Task: estimate the HSE06 result for a Zn atom (bonded to 4 O at 1.98 to 2.17 Å and 1 F at 2.19 Å; bonded to the added F; 7.0 Å into the amorphous InGaZnO4 from the other interface) at an O vacancy with added F (charge +1; 6.3 Å into the amorphous InGaZnO4 from the interface) in a stack of amorphous Al2O3 on amorphous InGaZnO4 (remark: one small model of the interface).
Answer: ground-state IAO charge of Zn 1.52 e

Q: What does HSE06 give for a Zn atom (bonded to 4 O at 1.91 to 2.07 Å; 2.3 Å from the defect's centre; 1.5 Å into the amorphous HfO2 from the interface) at an O vacancy (charge +2; 3.1 Å into the amorphous HfO2 from the interface) in a stack of bilayer of a-HfO2 on top of a-InGaZn4O7 (remark: one small model of the interface; includes a wider rearrangement of the stack)?
A: The ground-state IAO charge of Zn is 1.51 e.

Task: estimate the HSE06 result for a Zn atom (bonded to 4 O at 1.91 to 2.05 Å; 1.7 Å from the defect's centre; 5.2 Å into the amorphous In3GaZn2O8 from the interface) at an O vacancy (charge +2; 5.2 Å into the amorphous In3GaZn2O8 from the interface) in a stack of bilayer of a-Al2O3 on top of a-In3GaZn2O8 (remark: one small model of the interface; includes a wider rearrangement of the stack).
Answer: ground-state IAO charge of Zn 1.49 e

Q: What does HSE06 give for a Zn atom (bonded to 4 O at 1.88 to 2.05 Å; 2.5 Å from the defect's centre; 0.6 Å into the amorphous InGaZnO4 from the interface) at interstitial H (charge +1; 0.6 Å into the amorphous SiO2 from the interface) in a stack of bilayer of a-SiO2 on top of a-InGaZnO4 (remark: one small model of the interface)?
A: The ground-state IAO charge of Zn is 1.53 e.